{"formula": "Ba2TaNbO6", "sg": "Fm-3m", "xc": "HSE06", "calculated E_gap [eV]": 0.00}